DFT results

crystal; symmetry; method; effective valence band density of states (300 K) [cm^-3]; VB1–VB2 splitting in the spin channel of the VBM [eV]; energy spacing ΔE between the α- and β-spin valence-band tops [eV]
MgAuF6; R-3; r2SCAN; 4.5e+20; 1.26; 1.04
Rb2PaU2S6; C2/m; r2SCAN+rVV10; 8.4e+20; 0.00; 2.68
CsSrMnBr5; C2/c; r2SCAN+U+rVV10; 4.1e+19; 0.03; 0.43
CrAsSe3; Pnma; r2SCAN+rVV10; 2e+19; 0.01; 0.25
GdRhTe; F-43m; r2SCAN; 8.8e+18; 0.00; 0.22
CeMnI6; P-31m; r2SCAN+U+rVV10; 6.4e+19; 0.03; 0.02
CuC10N2H8Br4; P-1; r2SCAN+rVV10; 6.3e+20; 0.66; 0.64
CrP2O8; C2/c; r2SCAN; 2.1e+20; 0.00; 0.73
U2Cm3O10; Cm; r2SCAN+U; 5.8e+19; 0.41; 0.25
HgUCl4; C2/c; r2SCAN+rVV10; 2.5e+20; 0.15; 0.00
Er7FeI12; R-3; r2SCAN+rVV10; 8.9e+19; 0.03; 0.12
Tl2PbUBr8; P-1; r2SCAN+U; 1.8e+20; 0.01; 0.05